DFT results

| crystal | space group | theory | result |
|---|---|---|---|
| Mo2Mn5SiB2 | P4/mbm | r2SCAN meta-GGA | mean net atomic charge of Mo from Bader analysis 0.51 e; mean net atomic charge of Mn from Bader analysis 0.30 e; mean net atomic charge of Si from Bader analysis -0.50 e; mean net atomic charge of B from Bader analysis -1.00 e |
| Mg2VF6 | P42/mnm | r2SCAN+U | mean net atomic charge of Mg from Bader analysis 1.80 e; mean net atomic charge of V from Bader analysis 1.62 e; mean net atomic charge of F from Bader analysis -0.87 e |
| Na3Ca3ReO8 | R-3m | r2SCAN meta-GGA | mean net atomic charge of Na from Bader analysis 0.87 e; mean net atomic charge of Ca from Bader analysis 1.55 e; mean net atomic charge of Re from Bader analysis 3.08 e; mean net atomic charge of O from Bader analysis -1.29 e |
| K6ZnBi5 | Pmmn | r2SCAN+rVV10 | mean net atomic charge of K from Bader analysis 0.75 e; mean net atomic charge of Zn from Bader analysis -0.02 e; mean net atomic charge of Bi from Bader analysis -0.89 e |
| CdS | R3m | r2SCAN+rVV10 | mean net atomic charge of Cd from Bader analysis 0.94 e; mean net atomic charge of S from Bader analysis -0.94 e |
| Sr6P3O2 | I4/mmm | r2SCAN+rVV10 | mean net atomic charge of Sr from Bader analysis 1.45 e; mean net atomic charge of P from Bader analysis -1.88 e; mean net atomic charge of O from Bader analysis -1.51 e |
| HfMnGa2 | P4/mmm | r2SCAN meta-GGA | mean net atomic charge of Hf from Bader analysis 1.22 e; mean net atomic charge of Mn from Bader analysis 0.12 e; mean net atomic charge of Ga from Bader analysis -0.67 e |
| Ni4Rh2Zn | C2/m | r2SCAN meta-GGA | mean net atomic charge of Ni from Bader analysis 0.08 e; mean net atomic charge of Rh from Bader analysis -0.34 e; mean net atomic charge of Zn from Bader analysis 0.38 e |
| GeTaTe6 | C2/m | r2SCAN+rVV10 | mean net atomic charge of Ge from Bader analysis 0.24 e; mean net atomic charge of Ta from Bader analysis 1.39 e; mean net atomic charge of Te from Bader analysis -0.27 e |
| Ba2Ag4Au3In | P-4m2 | r2SCAN meta-GGA | mean net atomic charge of Ba from Bader analysis 1.34 e; mean net atomic charge of Ag from Bader analysis -0.19 e; mean net atomic charge of Au from Bader analysis -0.74 e; mean net atomic charge of In from Bader analysis 0.32 e |
| NbVNiPt | Pmmm | r2SCAN meta-GGA | mean net atomic charge of Nb from Bader analysis 0.99 e; mean net atomic charge of V from Bader analysis 0.91 e; mean net atomic charge of Ni from Bader analysis -0.41 e; mean net atomic charge of Pt from Bader analysis -1.49 e |
| Pd8Zn2Si | Immm | r2SCAN meta-GGA | mean net atomic charge of Pd from Bader analysis -0.28 e; mean net atomic charge of Zn from Bader analysis 0.53 e; mean net atomic charge of Si from Bader analysis 1.15 e |
| CuAu8Ge2 | C2/m | r2SCAN meta-GGA | mean net atomic charge of Cu from Bader analysis 0.37 e; mean net atomic charge of Au from Bader analysis -0.17 e; mean net atomic charge of Ge from Bader analysis 0.50 e |
| Tl3HCl4 | Pmn21 | r2SCAN+rVV10 | mean net atomic charge of Tl from Bader analysis 0.72 e; mean net atomic charge of H from Bader analysis 0.42 e; mean net atomic charge of Cl from Bader analysis -0.65 e |
| ordered SnTe0.2S0.8 | C2/m | r2SCAN+rVV10 | mean net atomic charge of Sn from Bader analysis 0.98 e; mean net atomic charge of Te from Bader analysis -0.71 e; mean net atomic charge of S from Bader analysis -1.04 e |
| Zr6TiGa2 | P-62m | r2SCAN meta-GGA | mean net atomic charge of Zr from Bader analysis 0.81 e; mean net atomic charge of Ti from Bader analysis -1.20 e; mean net atomic charge of Ga from Bader analysis -1.81 e |
| Ag3Mg2P5O16 | P2/c | r2SCAN meta-GGA | mean net atomic charge of Ag from Bader analysis 0.73 e; mean net atomic charge of Mg from Bader analysis 1.79 e; mean net atomic charge of P from Bader analysis 3.88 e; mean net atomic charge of O from Bader analysis -1.57 e |
| Ca3ScIn4 | P4/mmm | r2SCAN meta-GGA | mean net atomic charge of Ca from Bader analysis 1.30 e; mean net atomic charge of Sc from Bader analysis 1.36 e; mean net atomic charge of In from Bader analysis -1.32 e |
| Rb2MnSiS4 | Fddd | r2SCAN+rVV10 | mean net atomic charge of Rb from Bader analysis 0.84 e; mean net atomic charge of Mn from Bader analysis 1.17 e; mean net atomic charge of Si from Bader analysis 2.67 e; mean net atomic charge of S from Bader analysis -1.38 e |
| HfTa5C6 | C2/m | r2SCAN meta-GGA | mean net atomic charge of Hf from Bader analysis 2.03 e; mean net atomic charge of Ta from Bader analysis 2.01 e; mean net atomic charge of C from Bader analysis -2.01 e |
| Y8NiGa2 | C2/m | r2SCAN meta-GGA | mean net atomic charge of Y from Bader analysis 0.96 e; mean net atomic charge of Ni from Bader analysis -2.77 e; mean net atomic charge of Ga from Bader analysis -2.45 e |
| SrMgPaN3 | P21/m | r2SCAN meta-GGA | mean net atomic charge of Sr from Bader analysis 1.48 e; mean net atomic charge of Mg from Bader analysis 1.67 e; mean net atomic charge of Pa from Bader analysis 2.49 e; mean net atomic charge of N from Bader analysis -1.88 e |
| MgRh4Zn2Ga | P4/mmm | r2SCAN meta-GGA | mean net atomic charge of Mg from Bader analysis 1.60 e; mean net atomic charge of Rh from Bader analysis -0.76 e; mean net atomic charge of Zn from Bader analysis 0.40 e; mean net atomic charge of Ga from Bader analysis 0.62 e |
| BaSrSb3 | Pnna | r2SCAN+rVV10 | mean net atomic charge of Ba from Bader analysis 1.26 e; mean net atomic charge of Sr from Bader analysis 1.40 e; mean net atomic charge of Sb from Bader analysis -0.89 e |